First-principles data

At the PET-OMat-S (machine-learned potential) level, ZrMn$_{6}$Al$_{3}$As$_{3}$ (space group P$\bar{6}$m2) (+4.5% biaxial strain in the (0001) plane) shows a ΔE vs. the undeformed cell of 51.80 meV atom⁻¹ and a mean in-plane stress σ$_{∥}$ (positive = tensile) of 11.25 GPa.
According to PET-MAD-S 1.6 (machine-learned potential), Na$_{2}$NiO$_{2}$ (space group Immm) (+1% uniaxial strain along [100]) has a ΔE vs. the undeformed cell of 0.883 meV atom⁻¹ and an applied uniaxial stress (σ > 0 for tension) of 2.343 GPa.